When Na2S2O8 (P-1) is calculated with r²SCAN, the F$_{vib}$(50 K) is 88 meV/atom, the F$_{vib}$(100 K) is 86 meV/atom, the F$_{vib}$(200 K) is 76 meV/atom, the F$_{vib}$(298 K) is 58 meV/atom, the F$_{vib}$(600 K) is -27 meV/atom and the F$_{vib}$(1000 K) is -191 meV/atom.
We ran r²SCAN on tetragonal Sb$_2$O(SO$_4$)$_2$ (P4$_1$2$_1$2) and found that its dimensionless Fröhlich hole–phonon coupling constant is 7.46 and its average LO phonon energy is 42 meV.
When electrons in Cu2HgSiSe2S2 (Fmm2) is calculated with HSE06 + SOC, the thermoelectric power (TEP) at 600 K with doping of 1e+18 per cubic centimetre is -372 μV K⁻¹, the thermoelectric power (TEP) at 600 K with doping of 1e+19 per cubic centimetre is -189 μV K⁻¹ and the thermoelectric power (TEP) at 600 K with doping of 1e+20 per cubic centimetre is -88 μV K⁻¹.
When MgZn2P2 (P-3m1) is calculated with HSE06 + SOC, the Seebeck coefficient at zero doping and T = 600 K is -587 μV K⁻¹ and the Seebeck coefficient at zero doping and T = 900 K is -390 μV K⁻¹.
When orthorhombic BaZnSnS$_4$ (Fdd2) is calculated with r²SCAN, the powder SHG coefficient is 7.42 pm/V, the max. d$_{SHG}$ (all polarizations parallel) is 9.68 pm/V and the Miller's rule coefficient Δ is 0.123 pm/V.
When monoclinic C$_5$H$_4$MnN$_2$O$_5$ (P2$_1$) is calculated with r²SCAN+rVV10 and HSE06, the stiffness coefficient c$_{11}$ is 98.5 GPa, the stiffness coefficient c$_{12}$ is 19.8 GPa, the stiffness coefficient c$_{13}$ is 28.6 GPa, the stiffness coefficient c$_{22}$ is 27.0 GPa, the stiffness coefficient c$_{23}$ is 36.8 GPa and the stiffness coefficient c$_{33}$ is 56.8 GPa.
When holes in Rb3As (P63/mmc) is calculated with r²SCAN + SOC (remark: The undoped crystal's own electrons and holes change the coefficient by 10 μV/K or more up to 10¹⁹ per cm³ at 300 K, up to 10²⁰ at 600 K and up to 10²¹ at 900 K, and the second set's often at heavier doping and lower temperature too. Those values, of which some even have their sign reversed, hang on the gap, and on giving electrons and holes the same relaxation time. r2SCAN usually makes a gap too narrow. HSE06 gives these bands a gap of 0.39 eV), the thermoelectric power (TEP) at 900 K with doping of 1e+18 per cubic centimetre is -127 μV K⁻¹, the thermoelectric power (TEP) at 900 K with doping of 1e+19 per cubic centimetre is -127 μV K⁻¹, the thermoelectric power (TEP) at 900 K with doping of 1e+20 per cubic centimetre is -69 μV K⁻¹ and the thermoelectric power (TEP) at 900 K with doping of 1e+21 per cubic centimetre is 186 μV K⁻¹.
When Heusler Ni$_2$HfSn is calculated with PBEsol + SOC, the total e–ph coupling constant is 0.54, the share of the total EPC constant due to the three lowest-frequency phonon branches is 64 %, the superconducting T$_c$ is 1.0 K, the T$_c$ (anisotropic) is 1.1 K, the McMillan T$_c$ is 1.2 K and the Allen–Dynes T$_c$ is 1.2 K.
When monoclinic Sr$_3$Al$_2$As$_4$ (C2/c) is calculated with r²SCAN and r²SCAN+rVV10, the total (electronic + ionic) dielectric constant is 15.
We ran r²SCAN on rhombohedral Cu$_3$VTe$_3$Se (R3m) and found that its Froehlich coupling parameter of the electron polaron is 0.261, its E$_b$ (electron polaron) is 4.1 meV, its conduction-band polaron mass is 1.8 m_0, its dimensionless Fröhlich hole–phonon coupling constant is 0.128, its h⁺ polaron binding energy is 2.0 meV and its polaronic hole mass is 0.42 m_0.
When Hf2GaSb3 (P-4m2) is calculated with r²SCAN, the RMS Fermi speed is 0.66 ×10⁶ m/s, the ω$_{log}$ is 13 meV, the root-mean-square phonon energy ħω_2 weighted by electron–phonon coupling is 15 meV, the electron-phonon coupling constant λ times mean square phonon energy is 91 meV², the phonon energy at which the cumulative electron-phonon coupling λ(ω) reaches half its total is 13 meV and the phonon cutoff energy is 26 meV.
When orthorhombic rubidium selenate (Rb$_2$SeO$_4$) (Pnma) is calculated with r²SCAN, the strongest infrared line wavenumber is 857 cm-1, the band strength A of the most intense IR absorption is 447 km/mol, the total integrated IR intensity is 1983 km/mol and the frequency of the highest polar LO mode is 909 cm-1.
When orthorhombic BaTeS$_3$ (Pnma) (evaluated at temperature T = 300 K) is calculated with r²SCAN+rVV10, the ω at 50% κ$_{ph}$ accumulation is 33 cm-1 and the ω at 90% κ$_{ph}$ accumulation is 202 cm-1.
When KPO2NH (R-3) is calculated with r²SCAN, the maximum phonon wavenumber is 3326 cm-1, the highest LO phonon frequency at Γ is 3326 cm-1, the phonon band center is 679 cm-1, the Debye temperature from the mean phonon frequency is 1303 K, the largest gap in the phonon spectrum is 1889 cm-1 and the ZPE is 126.3 meV/atom.
We ran HSE06 + SOC on p-type carriers in tetragonal BaMg$_4$Si$_3$ (P4/mmm) and found that its peak thermoelectric power factor per relaxation time at room temperature is 18 ×10¹⁰ W/(m K² s), its peak thermoelectric power factor per relaxation time at 600 K is 48 ×10¹⁰ W/(m K² s) and its peak thermoelectric power factor per relaxation time at 900 K is 68 ×10¹⁰ W/(m K² s).
We ran r²SCAN on monoclinic lithium triniobate (LiNb$_3$O$_8$) (C2/c) and found that its average LO phonon energy is 87 meV.